Computed values

Nb<sub>4</sub>InC<sub>2</sub>Se (space group #187) / r²SCAN / electric field gradient V<sub>zz</sub> at In -22.5 ×10²¹ V/m² / asymmetry parameter η of the In EFG tensor 0.00 / absolute value of the nuclear quadrupole coupling constant of indium 419 MHz / max. NQR freq. (In) 69.9 MHz / electric field gradient V<sub>zz</sub> at C 0.28 ×10²¹ V/m² / asymmetry parameter η of the C EFG tensor 0.00
K2Np3O8(TeO3)2 (space group P-1) / r2SCAN+U / electric field gradient V<sub>zz</sub> at K -0.63 ×10²¹ V/m² / asymmetry parameter η of the K EFG tensor 0.82 / absolute value of the nuclear quadrupole coupling constant of potassium 0.920 MHz / max. NQR freq. (K) 0.509 MHz / electric field gradient V<sub>zz</sub> at Te -47.5 ×10²¹ V/m² / asymmetry parameter η of the Te EFG tensor 0.25